Computed values

Crystal, Symmetry, System, Functional, Remark, Result
Si6Ta2W, #21, "silicon-site tin (Sn_{Si}) (next to 9 Si, 2 Ta and 3 W), 16.7% Sn doping", r2SCAN, -, "near-Fermi-level density of states (DOS, window half-width ≈ 0.4 eV) 0.242 states/eV per atom"
SeTi, #62, -, optB86b-vdW, -, "near-Fermi-level density of states (DOS, window half-width ≈ 0.4 eV) 0.643 states/eV per atom"
AgNi, #123, -, PBEsol, doubtful, "near-Fermi-level density of states (DOS, window half-width ≈ 0.4 eV) 1.137 states/eV per atom; spin polarisation near the Fermi level -38.10 %"
MoReS3Se, #156, "selenium-site antimony (Sb_{Se}), -3% biaxial strain in the (0001) plane, 1/4 doping", SCAN, -, "near-Fermi-level density of states (DOS, window half-width ≈ 0.4 eV) 0.214 states/eV per atom"
Al5Zn2, #12, -, PBE, -, "near-Fermi-level density of states (DOS, window half-width ≈ 0.4 eV) 0.386 states/eV per atom"
Ge5C, P3m1, "neutral H interstitial, 24-atom cell", LDA, -, "near-Fermi-level density of states (DOS, window half-width ≈ 0.4 eV) 0.160 states/eV per atom"
Al4MoTi, #38, "ε_biaxial = -1%, strain plane (010) in the ordered-cell basis", PBEsol, -, "near-Fermi-level density of states (DOS, window half-width ≈ 0.4 eV) 0.617 states/eV per atom"
HfTiSi4, Amm2, "neutral Hf-on-Ti antisite, 30-atom cell", rev-vdW-DF2, -, "near-Fermi-level density of states (DOS, window half-width ≈ 0.4 eV) 0.267 states/eV per atom"